Calculated properties

[r2SCAN meta-GGA] Mg6 Pt1 Rh2 (P-3m1), Zn-for-Pt substitution, 1 of 4 replaced: DOS near EF (about ±0.4 eV) = 0.361 states/eV per atom
[r2SCAN meta-GGA] YCoGa5 (P4/mmm), Fe substituting for Co, 1 in 4: substitutional energy = 0.69 eV
[DFT (PBEsol)] CuInSn (P42/mmc), (101) surface, 7.3 Å film: WF = 4.18 eV
[DFT (PBEsol)] Pd4 Ru1 Sc5(110) surface (P4/mmm), slab thickness = 6.9 Å: surface energy σ = 1.54 J/m2
[r2SCAN meta-GGA] N8 Ti3 Zr5 (Cmm2), neutral Ti vacancy (site 1 of 2), 32 atoms per supercell: mean outward displacement of first-shell atoms from the defect site = 0.111 Å, maximum atomic displacement in the host lattice = 0.156 Å
[DFT-LDA] Pb5CdSe3Te3 (P1), Bi substituting for Te (next to 1 Cd and 5 Pb), 1 in 6 (remark: doubtful: it includes the strain energy of another functional's geometry): substitutional energy = 1.45 eV
[r2SCAN meta-GGA] CaNi4Al8 (C2/m), neutral Al vacancy (10-fold site), 26-atom cell: DOS near EF (about ±0.4 eV) = 0.403 states/eV per atom
[HSE12s] Mo6 V1 (R-3m): DOS near EF (about ±0.2 eV) = 0.406 states/eV per atom
[HSE12+SOC] niobium oxide arsenate(100) surface (P4/n), slab thickness = 9.9 Å: valence band maximum below the vacuum level = 9.14 eV
[HISS] I5 In4 Rb1(100) surface (I4/m), slab thickness = 10.9 Å (remark: doubtful: it includes the strain energy of another functional's geometry): surface energy σ = 0.08 J/m2
[HISS] I6 Li2 Te1, two-dimensional structure: theoretical largest Eg near the Fermi energy = 3.046 eV, theoretical ε(lowest unoccupied) − ε(highest occupied) = 3.046 eV
[HSE06 hybrid DFT] Mg1 O6 Sn4 Zn1, neutral Zn-on-Sn antisite (site 2 of 4) in a sheet, 36 atoms per supercell (remark: doubtful): CBM depth below vacuum = 2.40 eV